DFT results

crystal, space group, case, method, remark, result
Pt2 Te1, C2/m, "lead atom occupying a platinum lattice site (Pb_Pt) (8-fold site), 1 in 24", r2SCAN, -, density of states within about 0.4 eV of the Fermi energy 0.428 states/eV per atom
Zr3Ta5C8, Cm, "neutral Zr vacancy (site 3 of 3), 48-atom cell", r2SCAN, -, density of states within about 0.4 eV of the Fermi energy 0.256 states/eV per atom
TaNbRu4Rh2, P4/mmm, -, HSEsol, -, density of states within about 0.4 eV of the Fermi energy 0.710 states/eV per atom
Ca3Mg3In2, P-62m, "neutral Mg-on-In antisite, 24-atom cell", sX-LDA, -, density of states within about 0.4 eV of the Fermi energy 0.586 states/eV per atom
Hf5TaRu6, Immm, "neutral Ru-on-Hf antisite (site 2 of 3), 24-atom cell", PBEsol, -, density of states within about 0.4 eV of the Fermi energy 0.536 states/eV per atom
Co1 Fe1 Sb4, P2/m, "neutral cobalt antisite on the iron site (Co_Fe), 24-atom cell", r2SCAN, -, density of states within about 0.4 eV of the Fermi energy 0.301 states/eV per atom; spin polarization around the Fermi energy -21.78 %; total spin moment ms of the cell 2.889 Bohr magnetons; highest spin magnetic moment among all atomic sites 1.070 Bohr magnetons
As1 Pd5 Pt1, P4/mmm, -, HSE06, -, density of states within about 0.4 eV of the Fermi energy 0.435 states/eV per atom
BaAg6P2, P4/mmm, "La substituting for Ba, 1 in 4", r2SCAN, -, density of states within about 0.4 eV of the Fermi energy 0.302 states/eV per atom
L12 Pt3In, Pm-3m, -, AM05, -, density of states within about 0.4 eV of the Fermi energy 0.686 states/eV per atom
Co7 Ge6 Zr4, Im-3m, "iridium atom occupying a cobalt lattice site (Ir_Co) (6-fold site), 1 in 14", HSE06, -, density of states within about 0.4 eV of the Fermi energy 0.380 states/eV per atom
plutonium disilicide, P6/mmm, "neutral silicon-site vacancy (V_Si), 36-atom cell", LDA, not the ground state, density of states within about 0.4 eV of the Fermi energy 2.054 states/eV per atom; spin polarization around the Fermi energy 72.41 %; highest spin magnetic moment among all atomic sites 4.689 Bohr magnetons
Fe5 Ga1 P1, P4/mmm, "neutral iron antisite on the phosphorus site (Fe_P), 28-atom cell", PBEsol, -, density of states within about 0.4 eV of the Fermi energy 0.825 states/eV per atom; spin polarization around the Fermi energy -34.77 %; total spin moment ms of the cell 44.15 Bohr magnetons; highest spin magnetic moment among all atomic sites 2.402 Bohr magnetons
lanthanum titanium trioxide, R-3c, "chlorine atom occupying an oxygen lattice site (Cl_O), 1 in 18", PBEsol, -, density of states within about 0.4 eV of the Fermi energy 0.528 states/eV per atom
Ag2NiO2, R-3m, "N substituting for O, 7.14% N", WC, -, density of states within about 0.4 eV of the Fermi energy 0.459 states/eV per atom; highest spin magnetic moment among all atomic sites 0.399 Bohr magnetons
S3 Sn2 Te1, Pmc21, -, r2SCAN, -, density of states within about 0.4 eV of the Fermi energy 0.104 states/eV per atom
N1 Ti3 Zn1, P63/mmc, "neutral titanium-site vacancy (V_Ti), 30-atom cell", HSE06, -, density of states within about 0.4 eV of the Fermi energy 0.392 states/eV per atom